{"formula": "orthorhombic CsPbBr₃", "sg": "Pnma", "xc": "HSE", "lowest optical phonon frequency at Γ (imaginary shown as negative) [cm-1]": 17.04}
{"formula": "InGa₂P₂As", "sg": "I4̄m2", "case": "at 1 GPa", "xc": "GGA-PBEsol", "lowest optical phonon frequency at Γ (imaginary shown as negative) [cm-1]": 68.63, "mean phonon thermal conductivity κ_ph at a temperature of 300 K [W/(m·K)]": 32.71, "lattice thermal conductivity perpendicular to the c axis at room temperature [W/(m·K)]": 35.27, "directionally averaged lattice thermal conductivity at room temperature without isotope scattering [W/(m·K)]": 33.23}
{"formula": "InGa2Se2", "sg": "R3m", "xc": "HSE", "electronic density of states near the Fermi level (within about 0.2 eV) [states/eV per atom]": 0.192}
{"formula": "B2 FeSi", "xc": "PET-OMat-S (machine-learned potential)", "cell volume per atom [Å³ per atom]": 10}
{"formula": "LiBaP", "sg": "P6₃/mmc", "xc": "r²SCAN", "formation energy per atom [eV per atom]": -1.1}
{"formula": "LaSc₂NSe₂", "sg": "P3̄m1", "xc": "HSE", "computed band-gap energy [eV]": 0.0}
{"formula": "Al4Sn2TeS", "sg": "I-4", "xc": "r²SCAN", "lowest optical phonon frequency at Γ (imaginary shown as negative) [cm-1]": 69.92}
{"formula": "In₃SbTe₂", "sg": "Immm", "xc": "r²SCAN", "electronic density of states near the Fermi level (within about 0.2 eV) [states/eV per atom]": 0.283}
{"formula": "BaAgSn3", "sg": "I4mm", "xc": "PET-OMat-S (machine-learned potential)", "lowest optical phonon frequency at Γ (imaginary shown as negative) [cm-1]": 50.02}
{"formula": "Sc₂GeSb₂Te₇", "sg": "P3̄m1", "xc": "r²SCAN+rVV10", "cell volume per atom [Å³ per atom]": 31}
{"formula": "BaAu₂SnTe₄", "sg": "I222", "xc": "LC-ωPBE", "computed band-gap energy [eV]": 5.2}
{"formula": "MgPtPd₂", "sg": "P4/mmm", "xc": "HSE", "K_0 [GPa]": 155}